Computed values

| formula | method | volume added by the dopant [Å³] | energy left once the dopant is taken out [eV] | volume change left once the dopant is taken out, in size [Å³] |
|---|---|---|---|---|
| P for Si in plane 2 (site 3, with 1 Ti, 2 Ge and 2 Si as neighbours) at a contact of amorphous Ti0.62(Si,Ge)0.38 on Si0.5Ge0.5, sample 2 | r2SCAN | 6.84 | 0.00048 | 0.33 |
| substitutional S at Ge site 8, coordinated by 9 Ti, on the amorphous side of the Ti0.62(Si,Ge)0.38/Si0.5Ge0.5 interface (sample 3) | r2SCAN | -2.95 | 0.00062 | 0.091 |
| Sb for Si in plane 2 (site 3, with 2 Ti and 3 Si as neighbours) at a contact of amorphous Ti0.50Si0.50 on Si, sample 23 | r2SCAN | 9.30 | 0.00070 | 0.076 |
| Si-site As at the junction of amorphous Ti0.62Si0.38 with Si (sample no. 2, layer 1, site no. 3, local environment: 4 Ti, 3 Si) | r2SCAN | -1.32 | 0.20 | 2.7 |
| B for Ge in plane 2 (site 2, with 4 Ge as neighbours) at a contact of amorphous Ti0.50Ge0.50 on Ge, sample 1 | r2SCAN | -17.2 | 0.00054 | 0.16 |
| substitutional Ga on Si site 7 (7 Ti and 1 Si neighbors) in the film of the amorphous Ti0.50Si0.50/Si contact (sample 15) | r2SCAN | 1.65 | 0.00061 | 0.080 |
| Sn in a void of the film (site 1, with 1 Ti and 8 Si as neighbours) at a contact of amorphous Ti0.50Si0.50 on Si, sample 1 | r2SCAN | 16.7 | 0.00057 | 0.11 |
| substitutional B on Ge site 3 (4 Ti and 3 Si neighbors) in the amorphous Ti0.50(Si,Ge)0.50 contact film on Si0.5Ge0.5 (wide sample 3) | r2SCAN | -16.9 | 0.00029 | 0.20 |